{"compound": "Sr4YSe5", "space_group": "#87", "method": "r²SCAN", "lattice constant a [Å]": 9.712, "lattice constant c [Å]": 6.149}